Computed values

We ran r2SCAN with the gap of G0W0 from r2SCAN, with independent particles on Y2AlTeSeBr3Cl2 (C2) (gap: G0W0, wavelength: 193, period: 100, width: 30, height: 150) and found that its film's refractive index n at 193 nm is 2.53 and its film's extinction coefficient k at 193 nm is 0.56.
When Y8Ir13Cu3 (R-3m) (gap: HSE06, wavelength: 193, period: 100, width: 30, height: 150) is calculated with r2SCAN, with independent particles, the film's refractive index n at 193 nm is 1.66 and the film's extinction coefficient k at 193 nm is 1.97.
We ran PBEsol with the gap of HSE06, with independent particles on LuBiCl6 (R3) (gap: HSE06, wavelength: 193, period: 100, width: 30, height: 150) and found that its film's refractive index n at 193 nm is 2.20 and its film's extinction coefficient k at 193 nm is 1.25.
We ran r2SCAN with the gap of G0W0 from r2SCAN, with independent particles on ordered AlTiTa0.5Nb0.5O6 (Cm) (gap: G0W0, wavelength: 193, period: 100, width: 30, height: 150) and found that its film's refractive index n at 193 nm is 2.44 and its film's extinction coefficient k at 193 nm is 1.25.
When GaMg3N3 (P2/m) (gap: HSE06, wavelength: 193, period: 100, width: 30, height: 150) is calculated with r2SCAN with the gap of HSE06, with independent particles, the film's refractive index n at 193 nm is 2.42 and the film's extinction coefficient k at 193 nm is 1.15.
When Mg2Ga2TeSeBr4 (R3m) (gap: HSE06, wavelength: 193, period: 100, width: 30, height: 150) is calculated with r2SCAN+rVV10 with the gap of HSE06, with independent particles, the film's refractive index n at 193 nm is 2.02 and the film's extinction coefficient k at 193 nm is 1.21.
When LaGd4Y3O8Te2F4 (P4mm) (gap: HSE06, wavelength: 193, period: 100, width: 30, height: 150) is calculated with r2SCAN with the gap of HSE06, with independent particles, the film's refractive index n at 193 nm is 2.19 and the film's extinction coefficient k at 193 nm is 1.17.
We ran r2SCAN with the gap of HSE06, with independent particles on Zn7CrSn4N12 (Pmn21) (gap: HSE06, wavelength: 193, period: 100, width: 30, height: 150) and found that its film's refractive index n at 193 nm is 2.21 and its film's extinction coefficient k at 193 nm is 1.27.
When MoO6Pb3 (C2/c) (gap: G0W0, wavelength: 193, period: 100, width: 30, height: 150) is calculated with r2SCAN with the gap of G0W0 from r2SCAN, with independent particles, the film's refractive index n at 193 nm is 2.30 and the film's extinction coefficient k at 193 nm is 1.32.
When Ag3PS4 (I-42m) (gap: HSE06, wavelength: 193, period: 100, width: 30, height: 150) is calculated with r2SCAN with the gap of HSE06, with independent particles, the film's refractive index n at 193 nm is 2.16 and the film's extinction coefficient k at 193 nm is 1.25.
When MgPdS2 (C2/m) (gap: HSE06, wavelength: 193, period: 100, width: 30, height: 150) is calculated with r2SCAN with the gap of HSE06, with independent particles, the film's refractive index n at 193 nm is 2.14 and the film's extinction coefficient k at 193 nm is 1.46.
We ran r2SCAN+rVV10 with the gap of HSE06, with independent particles on Hf3O30Pb10Sn7 (R3) (gap: HSE06, wavelength: 193, period: 100, width: 27, height: 150) and found that its film's refractive index n at 193 nm is 2.21 and its film's extinction coefficient k at 193 nm is 1.19.